| Crystal | Symmetry | Theory | Pd 4d contribution to N(E_F) in states per eV per Pd atom | Al 3p contribution to N(E_F) in states per eV per Al atom |
|---|---|---|---|---|
| PdAl7 | Cmcm | r2SCAN | 0.19 | 0.22 |